Calculated properties

With r²SCAN+rVV10, we obtain for a P2$_{1}$ Te$_{2}$O$_{5}$(001)/F-43m BP(110) junction an interface dipole Δ of -0.32 eV. With r²SCAN+SOC, we obtain for CaCoRhAs2 [I-4m2] a magnetic anisotropy constant K of 0.21 MJ/m³ and a MCA energy of 0.12 meV per magnetic atom. With HSE06, we obtain for I-42d ZnSnAs$_{2}$(100) with a F-43m CuBr(100) overlayer, coincidence cell 3 (remark: not checked against measurements) a valence band offset of CuBr with respect to ZnSnAs$_{2}$ of 0.27 eV and a conduction band offset of CuBr with respect to ZnSnAs$_{2}$ of 1.79 eV. Calculations on AuSbS [P2$_{1}$3] with r2SCAN yield a V$_{zz}$ at the Au nucleus of -1.62 ×10²¹ V/m², an Au-site field-gradient asymmetry parameter of 0.00, an Au NQCC (absolute value) of 21.5 MHz and a highest nuclear quadrupole resonance frequency of gold of 10.7 MHz. With r²SCAN+SOC, we obtain for Co2CrIn [Fm-3m] a μ$_{orb}$ of Co (spins ∥ [1 1 −1]) of 0.046 μB, a μ$_{orb}$ of Cr (spins ∥ [1 1 −1]) of -0.007 μB and a μ$_{orb}$ of Cr (spins ∥ [1 −1 0]) of -0.016 μB. Calculations on an Au$_{\mathrm{i}}$ center in amorphous SiN$_{1.333}$ with HSE06 (remark: this method missed its lab check in oxides; a learned potential made the glass; only 3 of 6 sites gave a value) yield a σ[ε$_{vert}$(+3→+2) − E$_{VBM}$] over sites of 0.61 eV. Calculations on electrons in CaCl2-type CaBr2 [Pnnm] with HSE06+SOC yield a Seebeck coefficient S at T = 300 K and doping concentration 1e+18 cm⁻³ of -485 uV/K, a Seebeck coefficient S at T = 300 K and doping concentration 1e+19 cm⁻³ of -291 uV/K, a Seebeck coefficient S at T = 300 K and doping concentration 1e+20 cm⁻³ of -123 uV/K and a Seebeck coefficient S at T = 300 K and doping concentration 1e+21 cm⁻³ of -52 uV/K. Calculations on recoil-free γ-ray resonance absorption by iridium-193 in Li$_{4}$PdIrO$_{6}$ [C2] with r2SCAN yield a quadrupolar splitting for Ir of -4.10 mm/s, a V$_{zz}$ at the Ir nucleus of -26.5 ×10²¹ V/m² and an Ir-site field-gradient asymmetry parameter of 0.07. Calculations on Sr$_{3}$Ir$_{4}$Sn$_{4}$ [I-43m] with r2SCAN yield an Ir NQCC (absolute value) of 88.7 MHz and a highest nuclear quadrupole resonance frequency of iridium of 44.3 MHz. With r2SCAN, we obtain for MgCuAu₂ [P4/mmm] an Au-site field-gradient asymmetry parameter of 0.00, an Au NQCC (absolute value) of 75.2 MHz and a highest nuclear quadrupole resonance frequency of gold of 37.6 MHz. Calculations on Y6MoSb2 [P-62m] with r²SCAN+rVV10 yield a universal anisotropy index (5G_V/G$_{R}$ + K$_{V}$/K$_{R}$ − 6) of 0.37. Calculations on Ga2CrVO6 [R3] with r²SCAN+SOC yield a magnetic anisotropy constant K of -0.21 MJ/m³ and a MCA energy of -0.063 meV per magnetic atom. Calculations on FePdPtAg [P4mm] with r2SCAN yield a V$_{zz}$ at the Pt nucleus of 5.46 ×10²¹ V/m², a Pt-site field-gradient asymmetry parameter of 0.00 and a V$_{zz}$ at the Ag nucleus of -0.75 ×10²¹ V/m². Calculations on IrPd$_{2}$Sn$_{4}$ [R-3m] with r2SCAN yield a V$_{zz}$ at the Ir nucleus of -18.9 ×10²¹ V/m², an Ir-site field-gradient asymmetry parameter of 0.00, an Ir NQCC (absolute value) of 372 MHz and a highest nuclear quadrupole resonance frequency of iridium of 186 MHz. Calculations on valence-band holes in BaMg$_{5}$Sb$_{4}$ [P-3m1] with r²SCAN+SOC (remark: The undoped crystal's own electrons and holes change the coefficient by 10 μV/K or more up to 10¹⁸ per cm³ at 600 K and up to 10¹⁹ at 900 K, and the second set's often at heavier doping and lower temperature too. Those values, of which some even have their sign reversed, hang on the gap, and on giving electrons and holes the same relaxation time. r2SCAN usually makes a gap too narrow. HSE06 gives these bands a gap of 0.65 eV) yield a maximum power factor per unit relaxation time (PF/τ) at 300 K of 3.4 ×10¹⁰ W/(m K² s), a maximum power factor per unit relaxation time (PF/τ) at 600 K of 10 ×10¹⁰ W/(m K² s) and a maximum power factor per unit relaxation time (PF/τ) at 900 K of 18 ×10¹⁰ W/(m K² s). With r2SCAN, we obtain for U2Ru3Be [R-3m] a lowest plasmon frequency of 15.20 eV.